Computed values

chalcopyrite-type LiPN₂ by r2SCAN meta-GGA (remark: signs depend on the cell's orientation) => piezoelectric tensor component e14 0.19 C/m2, piezoelectric tensor component e36 0.97 C/m2